Simulation summary

formula	space group	method	result
C16H10O4	#14	r2SCAN+rVV10	formation enthalpy -0.12 eV atom⁻¹
Br2 Ce2 Cl3	#12	r2SCAN+U	EFG Vzz (Br) 8.66 ×10²¹ V/m²; asymmetry parameter of the electric field gradient at Br 0.39; magnitude of the Br quadrupole coupling constant 64.6 MHz; highest-frequency Br NQR line 33.1 MHz
RbLuCuS3	Cmcm	r²SCAN	mean atoms-in-molecules (AIM) charge on Rb 0.84 e; mean atoms-in-molecules (AIM) charge on Lu 1.97 e; mean atoms-in-molecules (AIM) charge on Cu 0.58 e; mean atoms-in-molecules (AIM) charge on S -1.13 e
Mg2MnTaN4	P2/m	HSE	theoretical electronic band gap 0.00 eV
potassium magnesium hydride K2Mg3H8	#12	r²SCAN	me* (8° from a*) 0.34 m0; electron effective mass at 8° from the c axis 0.78 m0; electron effective mass along [010] 0.89 m0
Ba3RhIn intermetallic	#12	r²SCAN	unscreened plasma energy of the conduction electrons 1.41 eV; minimum unscreened ħω_p over polarizations 1.25 eV; lowest plasmon energy ħω_pl 8.33 eV; percentage of solar radiation absorbed by an opaque slab 51 %; T_vis of a 10 nm film 32 %; hyperbolic bandwidth 0.00 eV
Br6 Ge1 Li2 Pb1	#146	r2SCAN+rVV10 shifted to the HSE06 gap	threshold energy for direct absorption of 1 per micrometer 3.79 eV; theoretical absorption edge offset above Eg 0.12 eV; threshold energy for direct absorption of 10 per micrometer 3.92 eV; direct absorption coefficient at 589 nm 0.00 per μm; η_max of an ideal 0.5 μm thick solar cell (direct transitions only) 0.3 %
barium silver fluoride BaAg2F5	#12	r2SCAN+rVV10	formation enthalpy -2.35 eV atom⁻¹